Compound, Space group, Case, Theory, Remark, Result
PdAl, P213, V_Al–C_i center, r²SCAN, not checked against measurements, "formation energy relative to the most stable C site in the extreme Pd-rich limit, where a native defect has zero formation energy 0.19 eV; formation energy relative to the most stable C site in the extreme Al-rich limit, where a native defect has zero formation energy 1.77 eV; formation energy relative to the most stable C site, at the midpoint of the chemical potential range 0.98 eV"
WSi2, I4/mmm, C substituting for W in an off-center position, r²SCAN, not checked against measurements; may not be converged with the cell's size, "formation energy relative to the most stable C site in the extreme W-rich limit, where a native defect has zero formation energy 6.11 eV; formation energy relative to the most stable C site in the extreme Si-rich limit, where a native defect has zero formation energy 0.00 eV; formation energy relative to the most stable C site, at the midpoint of the chemical potential range 1.98 eV"